A Vac_O center in monoclinic ScBiO4 [#13] was studied in r2SCAN, against HSE06's band edges, where its thermal ionisation energy of the V_O donor to the conduction band equals 0.89 eV and its acceptor ionization energy equals 2.46 eV.
A Vac_O center in monoclinic Lu2Ge2O7 [#12] was studied in r2SCAN, against HSE06's band edges, where its thermal ionisation energy of the V_O donor to the conduction band equals 2.80 eV, its deepest defect level measured from the nearest band edge equals 2.80 eV and its acceptor ionization energy equals 4.93 eV.
A Vac_O center in β-NbBiO4 was studied in r2SCAN, against HSE06's band edges, where its thermal ionisation energy of the V_O donor to the conduction band equals 1.03 eV and its deepest defect level measured from the nearest band edge equals 1.03 eV.
Within r2SCAN, against HSE06's band edges, a Vac_O center in tetragonal BiAg3O3 [#80] is found to have a thermal ionisation energy of the V_O donor to the conduction band of 1.54 eV, a deepest defect level measured from the nearest band edge of 1.08 eV and an acceptor ionization energy of 2.10 eV.
A Vac_O center in monoclinic Ta2SnO6 [#15] was studied in r2SCAN, against HSE06's band edges, where its thermal ionisation energy of the V_O donor to the conduction band equals 1.17 eV and its deepest defect level measured from the nearest band edge equals 1.24 eV.
A Vac_O center in double perovskite BiLaSr2O6 was studied in r2SCAN, against HSE06's band edges, where its thermal ionisation energy of the V_O donor to the conduction band equals 1.44 eV and its deepest defect level measured from the nearest band edge equals 1.53 eV.
Within r2SCAN, against HSE06's band edges, O vacancy in LaBiO3 [R3c] is found to have a thermal ionisation energy of the V_O donor to the conduction band of 1.98 eV, a deepest defect level measured from the nearest band edge of 1.98 eV and an acceptor ionization energy of 2.97 eV.